First-principles data

Formula; Symmetry; Method; Bulk elastic modulus [GPa]
monoclinic K₂BH₄; #11; r²SCAN; 7
orthorhombic SnGaCu₄; #63; r²SCAN; 122
tetragonal RhFe₃; #123; r²SCAN; 201
monoclinic tricalcium dinitride; #12; r²SCAN; 75